We ran LDA on a Hf1 Ni1 Si2(100) slab (space group P4/nmm) (thickness t = 14.6 Å) (remark: doubtful: it includes the strain energy of another functional's geometry) and found that its surface energy per unit area is 2.26 J m⁻².

We ran EAM (force field) on an Al3 Pt1 Ti2(101̄0) slab (space group P6₃/mmc) (thickness t = 4.5 Å) and found that its surface energy per unit area is 1.08 J m⁻².

We ran WC on the (010) surface of NbMo5 (space group C2/m) (4.5 Å film) (remark: doubtful: it includes the strain energy of another functional's geometry) and found that its surface energy per unit area is 3.06 J m⁻².

When a Fe1 Ni1(001) slab (space group I4₁/amd) (thickness t = 12.4 Å) is calculated with HSE12s (remark: doubtful: it includes the strain energy of another functional's geometry), the surface energy per unit area is 0.94 J m⁻².

We ran r²SCAN+D4 on a H1 I1 O1 Sr1(112̄0) slab (space group P6₃mc) (thickness t = 4.2 Å) and found that its surface energy per unit area is 0.38 J m⁻².

When the (100) surface of IrRhCo2 (space group I-4m2) (7.2 Å film) is calculated with PET-OMat-S (machine-learned potential), the surface energy per unit area is 2.54 J m⁻².

We ran PET-OMat-S (machine-learned potential) on a Pt1 Rh1 W1(010) slab (space group Imm2) (thickness t = 9.7 Å) and found that its surface energy per unit area is 2.95 J m⁻².

When a Ce1 Rh2 Sn2(100) slab (space group P4/nmm) (thickness t = 6.6 Å) is calculated with PBEsol, the surface energy per unit area is 1.31 J m⁻².

When an Ag1 Ca2(101̄0) slab (space group P6̄2m) (thickness t = 14.1 Å) is calculated with GAM (remark: doubtful: it includes the strain energy of another functional's geometry), the surface energy per unit area is 0.65 J m⁻².

We ran PBEsol on the (110) surface of YSc2Ni3 (space group P4/mmm) (4.5 Å film) and found that its surface energy per unit area is 1.23 J m⁻².

When an Al3 Cu1 Ni1(112̄0) slab (space group R3m) (thickness t = 6.9 Å) is calculated with r2SCAN, the surface energy per unit area is 1.44 J m⁻².

When a Hg2 Te5 Zn3(100) slab (space group I4̄m2) (thickness t = 6.6 Å) is calculated with PET-OMAD-S+D3(BJ) (machine-learned potential), the surface energy per unit area is 0.50 J m⁻².

When a Ge1 S3 Sc6 Se2(010) slab (space group C2/m) (thickness t = 11.2 Å) is calculated with r2SCAN, the surface energy per unit area is 0.96 J m⁻².

When the (10-10) surface of Ti3Ir2Zn3 (space group P-62m) (12.0 Å film) is calculated with PBEsol, the surface energy per unit area is 2.40 J m⁻².

When the (010) surface of BaPdO3 (space group C2/m) (11.3 Å film) is calculated with r2SCAN, the surface energy per unit area is 0.80 J m⁻².

We ran LDA on a S2 Se1 Te2 Zn5(112̄0) slab (space group R3m) (thickness t = 6.0 Å) (remark: doubtful: it includes the strain energy of another functional's geometry) and found that its surface energy per unit area is 0.42 J m⁻².